First-principles data

Al3Ga5N4P4 [P1] by r²SCAN0 (remark: doubtful: it includes the strain energy of another functional's geometry) → energy of mixing ΔE_mix (reference states: Ga2NP and Al2NP, both in space group Cm) 17.97 meV atom⁻¹